First-principles data

C2H4 on the bare nickel (111) surface (intact molecule, surface coverage 1.20 nm^-2) was studied in RPBE, where its shortest C-Ni bond length between adsorbate and surface equals 2.00 angstrom.